Computed values

Task: estimate the r²SCAN result for an O atom (bonded to 1 In and 3 Zn; 3.01 Å from the defect) at an O vacancy holding two H (charge +2; as one H on metal and a hydroxyl; the missing O was bonded to 3 In and 1 Ga; nearest metals In at 2.1 Å, In at 2.2 Å, Ga at 2.3 Å, In at 2.4 Å and Ga at 3.4 Å) in amorphous form of InGaZnO4 (remark: not checked against measurements; a learned potential made the glass; without the cell's charged background, about 0.2 eV higher per unit of positive charge; with the core hole its sign may differ).
Answer: initial-state ΔBE(O 1s) vs. the O mean in the defect-free film 0.01 eV and O 1s binding energy shift in the initial-state approximation, relative to the same atom without the defect -0.01 eV

Task: estimate the r²SCAN result for an O atom (bonded to 1 In and 2 Ga; 3.17 Å from the defect) at interstitial H (charge +1; as a hydroxyl; nearest metals Ga at 2.5 Å, Ga at 2.5 Å, Ga at 2.7 Å, Ga at 2.8 Å and Ga at 3.1 Å) in a-InGaO (In:Ga = 1:5) (remark: not checked against measurements; a learned potential made the glass; without the cell's charged background, about 0.2 eV higher per unit of positive charge; with the core hole its sign may differ).
Answer: initial-state ΔBE(O 1s) vs. the O mean in the defect-free film -0.17 eV and O 1s binding energy shift in the initial-state approximation, relative to the same atom without the defect 0.08 eV